DFT results

At the r2SCAN+rVV10 level, SnCaI (R-3m) shows an energy offset between the first and second valence bands of 0.49 eV.